formula; system; theory; root-mean-square radius of the orbital emptied by vertical ionization [Å]
gaseous MgCp(SiMe3); name: (cyclopentadienyl)(trimethylsilyl)magnesium; ωB97M-V//ωB97X-D3(BJ); 1.9